Simulation summary

## I6ScY (space group C2)
r²SCAN+rVV10 results
in-plane electron mass: 1.6 m_e
electron effective mass mn* (density of states): 2.3 m_e
effective DOS Nc (T = 300 K): 8.6e+19 per cm³
energy difference between the first and second conduction bands: 0.05 eV
effective mass of holes: 1.2 m_e
hole mass mh along the layers: 2.0 m_e

## AgCrGeS3 (space group Cmcm)
r²SCAN results
zz component of the Ge electric-field-gradient tensor in its principal axis system: -9.79 ×10²¹ V/m²
Ge quadrupolar asymmetry parameter ηQ: 0.26
magnitude of e²qQ/h at the Ge site: 46.4 MHz
highest Ge NQR frequency: 7.69 MHz

## Ni7Sc (space group Fm-3m)
r²SCAN results
magnetic moment per atom: 0.4 μ_B/atom

## PrAlO3 (space group R-3c)
HSE06 results
remark: 4f levels left out
calculated minimum direct band gap: 5.51 eV

## HfPd2Pt (space group Cmcm)
r²SCAN results
g(EF): 0.25 per eV per atom

## Ru5Sc2Si2Ti (space group P4/mbm)
r²SCAN results
ρλ along the worst axis: 19.2 ×10⁻¹⁶ Ω m²

## CsAl(SeO4)2 (space group P-3)
r²SCAN results
average Cs Bader charge: 0.92 e
average Al Bader charge: 2.62 e
average Se Bader charge: 3.05 e
average O Bader charge: -1.20 e

## CrSe4SnZn (space group Imma)
r²SCAN results
remark: metallic, and in good metals electrons carry most of the heat
ratio of bulk to shear moduli (K/G): 2.52
longitudinal speed of sound: 4.19 km s⁻¹
shear sound velocity: 2.14 km s⁻¹
Debye sound velocity vD: 2.39 km s⁻¹
Debye characteristic temperature: 250 K
κL,min: 0.58 W m⁻¹ K⁻¹

## Ge4La2Rh3Sc (space group P-4m2)
r²SCAN results
ρλ along the worst axis: 43.3 ×10⁻¹⁶ Ω m²

## Y2InS (space group R-3m)
r²SCAN+rVV10 results
interband ε2 at 0.5 eV: 20
interband ε2 at 0.75 eV: 19
interband ε2 at 1 eV: 25
interband ε2 at 1.25 eV: 22
interband ε2 at 1.5 eV: 22
interband ε2 at 2 eV: 19

## FeGaNi4 (space group C2/m)
r²SCAN results
C11: 332 GPa
C12: 111 GPa
C13: 146 GPa
C22: 304 GPa
C23: 156 GPa
C33: 281 GPa

## Cl6KRb2Tl3 (space group C2/m)
r²SCAN+rVV10 results
Rb 4p electron count per atom (filled states): 6.0
rubidium 4p band centre (filled states only, valence band top at zero): -9.02 eV
K 3p electron count per atom (filled states): 6.0
potassium 3p band centre (filled states only, valence band top at zero): -11.75 eV
Tl 6s electron count per atom (filled states): 1.9
thallium 6s band centre (filled states only, valence band top at zero): -2.87 eV